Computed values

hybrid DFT (HSE06) run on YSc2Sb3 (I4/mmm, #139) finished: computed band gap including spin-orbit coupling = 0.00 eV